DFT results

clean Ru(0001) surface, reaction RuO4 → RuO3* + O* at a full inhibitor layer of 1-octanethiol (bound by OctSH → C8H17S* + ½ H2; 5.7 per nm²), less one molecule per cell,, lateral cell area 1.57 nm², under 10 Pa of gas by transition-state theory on rev-vdW-DF2//r2SCAN+rVV10 (remark: not checked against measurements; from a constrained structure, not a true saddle; the reference layer relaxed to a lower form; with estimated vibrations) → log10 of the rate constant of the reverse reaction in s⁻¹ at 250 °C 11.7
bare TiN(100) slab, reaction [C3H7O]* + MoO2Cl2 → Cl* + [C3H7O]MoO2Cl at a full inhibitor layer of isopropanol (bound by iPrOH → C3H7O* + ½ H2; 5.0 per nm²), lateral cell area 1.78 nm², under 10 Pa of gas by transition-state theory on optB88-vdW//r2SCAN+rVV10 (remark: not checked against measurements; from a constrained structure, not a true saddle; in the adsorbed product the ligand only bridges to the surface; the products lie above the transition state; the top may be a constrained point on the way into the layer; with estimated vibrations) → log10 of the rate constant of the reverse reaction in s⁻¹ at 400 °C 11.8
clean Cu(111) surface, reaction CoCp(CO)2 → C7H4CoO2* + H* (by C-H scission; CoCp(CO)2 = dicarbonyl(cyclopentadienyl)cobalt), lateral cell area 0.88 nm², under 10 Pa of gas by transition-state theory on r2SCAN+rVV10 (remark: this method missed its lab check on sticking probabilities) → log10 of the rate constant of the reverse reaction in s⁻¹ at 250 °C 3.8, log10 of the probability of reaction per gas-surface collision at 250 °C -2.7
clean W(110) surface, reaction Mo(cht)(CO)3 → Mo(cht)(CO)3* (between the inhibitors; Mo(cht)(CO)3 = tricarbonyl(cycloheptatriene)molybdenum) at a full inhibitor layer of 3-hexyne (bound by hexyne → C6H9* + ½ H2; 3.4 per nm²), less one molecule per cell,, lateral cell area 1.48 nm², under 10 Pa of gas by transition-state theory on optB88-vdW//r2SCAN+rVV10 (remark: not checked against measurements; from a constrained structure, not a true saddle; the top may be a constrained point on the way into the layer; with estimated vibrations) → log10 of the rate constant of the reverse reaction in s⁻¹ at 250 °C -11.9, log10 of the probability of reaction per gas-surface collision at 250 °C -4.3
amorphous HfO2 with 6.7 OH/nm², reaction O-H* + Hf(OiPr)4 → O-Hf(OiPr)3* + iPrOH (Hf(OiPr)4 = tetraisopropoxohafnium) at a full inhibitor layer of bis(dimethylamino)dimethylsilane (bound by SiMe2(NMe2)2 + H* → SiC4H12N* + C2H7N; 1.7 per nm²), lateral cell area 1.19 nm², under 10 Pa of gas by transition-state theory on optB88-vdW//r2SCAN+rVV10 (remark: not checked against measurements; a surface atom is drawn up, over an unknown barrier; from a constrained structure, not a true saddle; one patch of a glass that a learned potential made; the top may be a constrained point on the way into the layer; with estimated vibrations) → log10 of the rate constant of the reverse reaction in s⁻¹ at 250 °C 8.9, log10 of the probability of reaction per gas-surface collision at 250 °C -8.4
Si(100)-(2×1), with one NH2 and one H on each dimer, and every NH2 on the same side of the row, reaction N-H* + Hf(MeCp)2Me(OMe) → N-Hf(MeCp)2(OMe)* + CH4 (Hf(MeCp)2Me(OMe) = methoxo(methyl)bis(methylcyclopentadienyl)hafnium), 1.18 nm² cell, gas at 10 Pa by transition-state theory on r2SCAN+rVV10 (remark: this method missed its lab check on sticking probabilities) → log10 of the rate constant of the reverse reaction in s⁻¹ at 250 °C -7.7, log10 of the probability of reaction per gas-surface collision at 250 °C -10.8